{"formula": "Cl-doped amorphous Ga-Zn-O (one Cl_O, Ga:Zn = 1:1)", "case": "site: O, original bond lengths: O–Ga 1.92 and 1.96 Å, O–Zn 2.00 and 2.21 Å", "xc": "HISS", "remark": "a learned potential made the glass; not checked against measurements; one site in one model", "Fermi level, counted upwards from the conduction band minimum, at which the ion takes two electrons and parts into a neutral O vacancy and a distant ion (charge +1) [eV]": 0.51}
{"formula": "hydroxylated α-Al2O3(0001) (15.3 bridging OH/nm²)", "case": "C atom (in C8H11O2Si; bonded to H and 2 C; one of 5 alike) of the adsorbed product of the step O-H* + SiPh(OMe)3 → O-SiPh(OMe)2* + MeOH, at a coverage of 0.73/nm²", "xc": "HSE06 ΔSCF on r2SCAN+rVV10 geometries", "remark": "not checked against measurements; the product may have lower forms", "core-level C 1s binding-energy shift (relative to C bonded to H and 2 C in gaseous SiPh(OMe)3, a mean over 2 such atoms) [eV]": -0.75}
{"formula": "H-covered 4H-SiC(11-20)", "case": "reaction Al(CH3)3(g) + H* → Al(CH3)2* + CH4(g) (exchange with a surface group; the two bonds swap partners) at a surface Si atom, 1.07 nm² cell", "xc": "transition-state theory on RPBE//r2SCAN+rVV10", "remark": "not checked against measurements", "log10 of the reaction rate per free site (s⁻¹) from the gas phase at 1 Torr and 1100 °C": -6.3, "log10 of the reaction rate per free site (s⁻¹) from the gas phase at 1 Torr and 1350 °C": -5.1, "log10 of the reaction rate per free site (s⁻¹) from the gas phase at 1 Torr and 1600 °C": -4.1}
{"formula": "amorphous In-Ga-Zn oxide (In:Ga:Zn = 2:3:1)", "case": "O atom (bonded to 2 Ga and 1 Zn; 3.80 Å from the defect) at an O vacancy (charge 0; the missing O was bonded to 2 Ga and 1 Zn; nearest metals Ga at 0.9 Å, Ga at 2.0 Å, Zn at 2.2 Å, Zn at 2.9 Å and Ga at 3.2 Å)", "xc": "r2SCAN meta-GGA", "remark": "such values missed their lab check; a learned potential made the glass; includes a lasting rearrangement of the glass", "C_Q(¹⁷O) [MHz]": 4.29, "quadrupole asymmetry parameter η": 0.59}
{"formula": "w-AlN", "case": "complex formed by a boron atom occupying an aluminum lattice site and a calcium atom occupying an aluminum lattice site, charge -1, atom: Ca with 5 N at 2.20 to 2.77 Å, part of the defect", "xc": "PBEsol ΔSCF on r2SCAN geometries", "remark": "such values missed their lab check, which had only other elements", "Ca 2p core-level binding energy shift relative to substitutional Ca on the Al site in charge state -1 [eV]": 0.24}
{"formula": "Si–Ge oxidation by ClO⁻(aq) in SiGe modeled as the SiH2(OH)-GeH3 cluster", "case": "one-step oxidation, [etchant] = 1 M, 3 extra explicit H2O", "xc": "DLPNO-CCSD(T)/CBS//B3LYP-D4 plus ωB97M-V/SMD solvation", "remark": "this method missed its lab check; the change with temperature is unreliable; only the oxidant's O transfer was searched, and its Cl transfer may be much faster; ωB97M-V's barriers for Ge and SiGe are far above those from measured etch rates", "log10 of the reaction rate per bond in 1/s from the Eyring equation at 80 °C with 1 M etchant": 5.7}
{"formula": "zircon (ZrSiO4)", "case": "complex formed by a phosphorus atom occupying a silicon lattice site and an yttrium atom occupying a zirconium lattice site, charge +1, spin 1/2, about Cs symmetry, nucleus: O with 1 Si at 1.60 Å and 2 Zr at 2.15 to 2.30 Å, 2.67 Å from the atom with the most spin, mean of 2 alike", "xc": "DD-PBE0 on HSE06 geometries", "¹⁷O A_iso [MHz]": -2.92, "anisotropic ¹⁷O hyperfine coupling constant b (A∥ = a + 2b) [MHz]": -9.48, "integrated spin magnetization in the atom's Voronoi volume [electrons]": 0.052}
{"formula": "a-SiO2 with 4.1 F atoms/nm²", "case": "etch step (*O)3SiF + FNO(g) → (*O)2SiF2 + *ONO (FNO breaking the Si-O back bond), cleavage of the 1.64 Å bond of the Si initially coordinated by F at 1.56 Å and O at 1.61, 1.62 and 1.64 Å, cell area 1.45 nm²", "xc": "HSE06-D3(BJ)//r2SCAN+rVV10 with a CCSD(T) cluster correction", "remark": "not checked against measurements; one patch of a glass that a learned potential made; one site of one small amorphous model; the surface is metastable, as it has a lower form", "energy change on adsorption of the intact reactant (negative if bound) [eV]": -0.27, "ΔE (separated reactants → product) [eV]": -1.31}
{"formula": "single Bi atom adsorbed at the B step edge (triangular microfacet) of Ti(0001)", "xc": "r2SCAN+rVV10", "remark": "this method missed its lab check on barriers", "migration barrier on the upper terrace, by hopping [eV]": 0.064, "diffusion barrier for hopping along the lower step edge [eV]": 0.067, "energy barrier for an adatom at the upper step edge to hop down to the lower terrace [eV]": 0.918, "Ehrlich–Schwoebel barrier for hopping (step-descent saddle energy minus terrace saddle energy) [eV]": 0.695, "Eex for descent of the step (from the upper edge) [eV]": 0.189, "Ehrlich–Schwoebel barrier for exchange (step-descent saddle energy minus terrace saddle energy) [eV]": -0.034}
{"formula": "2H-MoTe2 (P63/mmc) with Re on 12.5% of the Mo sites (1.6×10²¹ cm⁻³)", "case": "bulk layered crystal, periodic array of neutral dopants, at the undoped r2SCAN+rVV10 lattice, site symmetry mm2, no spin-orbit coupling", "xc": "TASK on r2SCAN+rVV10 geometries", "remark": "not checked against measurements; another form is close in energy, and other methods may prefer it", "energy of the K conduction-band valley above the conduction-band minimum (undoped host) [eV]": 0.027, "depth of the valence valley at K below the valence band edge in the undoped host [eV]": 0.038, "change upon doping in how far the K valence valley lies below the VBM [eV]": -0.082}
{"formula": "beta-Si3N4", "sg": "P6_3/m", "case": "niobium atom occupying a silicon lattice site, charge -1, spin 1, about Cs symmetry, nucleus: N with 2 Si at 1.66 to 1.67 Å and 1 Nb at 2.02 Å, 2.02 Å from the atom with the most spin, mean of 2 alike", "xc": "HSE06 hybrid DFT", "local p-channel spin population (PAW-sphere projection) [electrons]": 0.016}
{"formula": "HfZrO4", "sg": "Pc", "case": "nitrogen atom occupying an oxygen lattice site, O site, CN = 1 Hf + 2 Zr, ⟨d⟩ = 2.11 Å, M = 0 μB (q = +3) and 1 μB (q = +2), metastable geometry for q = +2", "xc": "HISS", "remark": "it has rearranged away from the named sites; a lower electronic state was found; such values missed their lab check", "structural relaxation energy of the q = +3 state from the atomic positions of the q = +2 state [eV]": 2.72, "structural relaxation energy of the q = +2 state from the atomic positions of the q = +3 state [eV]": 3.87}